| formula | case | functional | remark | result |
|---|---|---|---|---|
| the third transition state in the aqueous cleavage of the Si-Ge bond of SiH2(OH)-Ge(SiH3)3 (a cluster model of SiGe) by HF | 3 further explicit waters, etchant at 1 mol/L, associative path; at this point: H transfer | B3LYP-D4/C-PCM | - | length of the Si–Ge bond to the leaving group 4.613 Å; imag. freq. (abs. value) 1115 cm^-1 |
| elementary step CH2NC* → CH2* + CN* on IrAl(110) with mixed Al/Ir termination | - | harmonic transition-state theory on rev-vdW-DF2 | this method missed its lab check on barriers | log10(kf/s⁻¹) at 200 °C 8.9; log10(kf/s⁻¹) at 300 °C 9.7; log10(kf/s⁻¹) at 400 °C 10.2; log10 of the reverse rate constant in s⁻¹ at 300 °C, per site at unit coverages 9.6 |
| amorphous indium gallium zinc oxide with an atomic ratio of In:Ga:Zn = 3:1:2 | In atom (bonded to 5 O; 3.64 Å from the defect) at interstitial H (charge -1; as H on metal; nearest metals Ga at 1.8 Å, In at 1.8 Å, Zn at 2.9 Å, In at 3.0 Å and In at 3.3 Å) | r2SCAN meta-GGA | not checked against measurements; a learned potential made the glass; usually not the lowest form at this charge; without the cell's charged background, about 0.2 eV higher per unit of positive charge; with the core hole its sign may differ | In 1s binding energy shift in the initial-state approximation, relative to the In mean in the pristine film 0.20 eV; initial-state In 1s core-level binding energy shift relative to the same atom in the defect-free structure -0.01 eV |
| short-circuited IrO2(100)/AlN(0001)/IrO2(100) capacitor with a wurtzite film and O-terminated electrodes | film thickness 8 cation planes, misfit strain taken up by rutile IrO2, no domain walls | LDA on r2SCAN+rVV10 geometries | not checked against measurements; an electrode reconstructed; an interface reacted | out-of-plane electric field in the film (negative when opposite to the polarization) -1.4 MV/cm |
| Si32C16O48H32 supercell representing OSG (SiCOH) with one CH2 bridge per three oxygen bridges | one NH3 molecule, min.-energy site, 1 cell, d(center–nearest atom) = 2.43 Å in pristine glass, min. contact d(H···O) = 2.31 Å | rev-vdW-DF2 on r2SCAN+rVV10 geometries | not checked against measurements; the glass is a bond-switching model | energy of solution from the gas phase (negative if energetically favourable) -0.46 eV |
| a parallel bilayer of SnS2 in AbC AbC stacking | sites lettered from the bottom, anions in capitals | rev-vdW-DF2 | not checked against measurements; sensitive to the choice of valence shells | vertical separation between the closest atomic planes of neighboring layers 2.913 Å |
| CH4 adsorbed on Si(100)-(2×1), with one Cl on each dimer atom | coverage 0.85 per nm², intact | r2SCAN+rVV10 | not checked against measurements | adsorption energy E_ads (negative = exothermic) -0.11 eV |
| OH-covered Cu2O(100) (5.6 bridging OH per nm²), a model for native Cu oxide | inhibitor layer of bis(dimethylamino)dimethylsilane (bound by SiMe2(NMe2)2 + H* → SiC4H12N* + C2H7N), 1.43 nm² periodic slab, molecular surface concentration 0.7 nm⁻² | r2SCAN+rVV10 | - | fraction of surface area covered by the molecules' vdW spheres 0.30; diameter of the largest gap in the layer 8.7 Å; average elevation of the molecules' outermost atoms above the surface 3.9 Å |
| amorphous indium gallium zinc oxide with an atomic ratio of In:Ga:Zn = 1:3:6 | Ga atom (neighbours O at 1.83, 1.87, 1.91 and 1.97 Å; nearest metal Zn at 3.14 Å; 4.42 Å from the defect) at an O vacancy (charge +1; the missing O was bonded to 2 Ga and 1 Zn; nearest metals Ga at 1.7 Å, Ga at 1.7 Å, Zn at 2.0 Å, Zn at 3.1 Å and Zn at 3.5 Å) | r2SCAN meta-GGA | not checked against measurements; a learned potential made the glass; this method's Ga and In couplings were 30 to 70% too small in two measured radicals; the isotropic part lacks core polarization; this form is never the stable one in HSE06 | Fermi contact term of the ⁶⁹Ga nucleus 155 MHz; smallest-magnitude principal component of the ⁶⁹Ga HFC tensor 150 MHz; ⁶⁹Ga hyperfine principal value (intermediate in magnitude) 150 MHz; principal ⁶⁹Ga hyperfine coupling constant of largest magnitude 164 MHz |
| amorphous In-Zn oxide (In:Zn = 1:5) | O atom (neighbours Zn at 1.99 Å (which has 3 O), Zn at 2.03 Å (4 O), Zn at 2.06 Å (4 O), In at 2.24 Å (6 O); 2.49 Å from the defect) with the most spin in its sphere at interstitial H (charge 0; as H on metal; nearest metals Zn at 1.7 Å, Zn at 1.7 Å, In at 2.8 Å, Zn at 3.0 Å and In at 3.0 Å) | LAK on r2SCAN geometries | a learned potential made the glass; the structure isn't a minimum in HSE06; this form is never the stable one in HSE06 | s-projected atomic spin population (PAW sphere) 0.004 electrons; p-electron spin moment of the atom within its PAW sphere 0.166 electrons |
| decomposition of TiI4* into TiI3* and I* over Si/Ti-terminated TiSi2(131) in the C54 phase (lattice constants ordered a < b < c) | - | rev-vdW-DF2 | the saddle has no imaginary mode on a rigid slab; it probably has a faster way to split | Ti-I bond length in the transition state (breaking bond) 3.20 Å; transition-state net Bader charge of the adsorbate -0.64 e; zero-point energy contribution to the forward activation barrier -0.01 eV |
| W_6 on single-layer MoS2 | putative global minimum, unreacted with the surface | r2SCAN+rVV10 | this method missed its lab check; rests on an intact structure that is metastable against reacting with the surface; the program warned about an electronic state | reaction energy for cluster(N) → cluster(N−1) + isolated adatom, all adsorbed 4.81 eV |